r2SCAN+D3(BJ) gives MgTe (R-3m) (+2% uniaxial strain along [11-20]) (remark: without LO-TO splitting) a highest zone-center phonon of 258 cm⁻¹.
r2SCAN+D4 predicts that Ba4P2ClBr (P2/m, monoclinic) (remark: without LO-TO splitting) has a highest zone-center phonon of 237 cm⁻¹.
DFT-PBEsol gives strontium silver oxide (SrAgO2) (C2/m, monoclinic) (ε = +2.4% along [001], all other strain components zero) (remark: without LO-TO splitting) a highest zone-center phonon of 515 cm⁻¹.
DFT-PBEsol gives strontium aluminum germanide (Sr2Al3Ge) (Pmm2, orthorhombic) (remark: without LO-TO splitting) a highest zone-center phonon of 405 cm⁻¹.